Computed values

Sr2MnO2Cl2 in I4/mmm, +1.6% uniaxial strain along [001], other dimensions held by PBEsol+SOC -> density of states within about 0.2 eV of the Fermi level 0.303 states/eV per atom, largest spin moment on one atom 4.078 μB, largest orbital moment on one atom, in size 0.008 μB
YZrN2 (yttrium zirconium nitride) in No. 166 by HSE -> density of states within about 0.2 eV of the Fermi level 0.205 states/eV per atom, mean Fermi velocity 9.307 10⁵ m/s
Al2ScSn intermetallic in No. 123, in the Mg2ScSn lattice by DFT-LDA -> density of states within about 0.2 eV of the Fermi level 0.522 states/eV per atom
Hf4AlPC2 in No. 187 by TM -> density of states within about 0.2 eV of the Fermi level 0.395 states/eV per atom
Ga2AlBSb4 in No. 156, (0001) biaxial strain, ε_∥ = +2%, ε_⊥ = 0 by OFR2 -> density of states within about 0.2 eV of the Fermi level 0.047 states/eV per atom, energy relative to the unstrained cell 7.830 meV/atom, mean in-plane stress, positive in tension 2.573 GPa
Re3Sn intermetallic in No. 223 by HSE -> density of states within about 0.2 eV of the Fermi level 0.854 states/eV per atom
MoPt2-type VPt2, -1% isotropic strain within the (001) plane by r²SCAN -> density of states within about 0.2 eV of the Fermi level 0.623 states/eV per atom, mean Fermi velocity 5.090 10⁵ m/s, energy relative to the unstrained cell 4.312 meV/atom, mean in-plane stress, positive in tension -4.911 GPa
La3As2Se in Immm, on the lattice of La3As2S by HSE -> density of states within about 0.2 eV of the Fermi level 0.238 states/eV per atom
Mo3CuAl2 intermetallic in No. 6, in the Ti3CuAl2 lattice by HSE12+SOC -> density of states within about 0.2 eV of the Fermi level 0.475 states/eV per atom
CaAgZnSi2 (calcium silver zinc silicide) in No. 119 by MS2 -> density of states within about 0.2 eV of the Fermi level 0.195 states/eV per atom
WRu2Cu intermetallic in No. 225 by DFT-LDA -> density of states within about 0.2 eV of the Fermi level 1.034 states/eV per atom, mean Fermi velocity 3.279 10⁵ m/s
Ba2Pt2Zn intermetallic in No. 71 by HSE -> density of states within about 0.2 eV of the Fermi level 0.486 states/eV per atom
TiW3 in Immm by r2SCAN+rVV10 -> density of states within about 0.2 eV of the Fermi level 0.714 states/eV per atom, mean Fermi velocity 4.515 10⁵ m/s
BaPt3P in P4mm, on the lattice of SrPt3P by HSE -> density of states within about 0.2 eV of the Fermi level 0.465 states/eV per atom
Sn5Ge2Pb3 in No. 44 by r²SCAN -> density of states within about 0.2 eV of the Fermi level 0.180 states/eV per atom
Mg2Y3Zn in P-3m1 by r2SCAN+SOC -> density of states within about 0.2 eV of the Fermi level 1.031 states/eV per atom